Calculated properties

DFT (r2SCAN) predicts that Sc2Mn2Co3Ni (space group P-4m2) has a volume per atom of 13.5 Å3/atom.
DFT (r2SCAN) predicts that Th2GeP2 (space group P4/nmm) has a volume per atom of 24.7 Å3/atom.